ωB97M-V/SMD//B3LYP-D4 with no outer waters predicts that the [BiF(H2O)7]2+ cation in aqueous media (dodecahedral, singlet) has an IAO-derived charge on the bismuth atom of 1.85 e, an IAO-derived charge of ligand F of -0.70 e, a mean IAO fragment charge per aquo ligand of 0.12 e and a maximum hydrogen IAO charge of 0.433 e.